Calculated properties

crystal & symmetry & case & functional & change in cell volume [%] \\
\hline
MgHf2Au3 & P4/mmm & under 7.5 GPa pressure & DFT-r2SCAN & -5.472 \\
In3Al2As5 & R3m & under 3 GPa pressure & DFT-HSE06 & -4.169 \\
In7PAs6 & R3m & at 6 GPa & DFT-r2SCAN & -8.033 \\
Ca2PtGaO6 & R-3 & under 16 GPa pressure & DFT-r2SCAN & -7.369 \\
Li3NbO4 & I4/mmm & under 1.5 GPa pressure & DFT-r2SCAN & -1.391 \\
Sn2SiGe2 & R3m & at 8 GPa & DFT-r2SCAN & -10.39 \\
Rb2KTcO4 & I-4 & at 10 GPa & DFT-r2SCAN & -18.54 \\
Cd2OS & P3m1 & at 0.5 GPa & DFT-r2SCAN & -0.642 \\
Sr2NbO4 & I4/mmm & under 10 GPa pressure & DFT-r2SCAN & -5.985 \\
Zr3S5Te & P3m1 & under 6 GPa pressure & r2SCAN+D3(BJ) & -11.49 \\
V2Sn & I4/mmm & under 3 GPa pressure & DFT-r2SCAN & -1.798 \\
Al2BP3 & P3m1 & under 6 GPa pressure & DFT-r2SCAN & -5.243 \\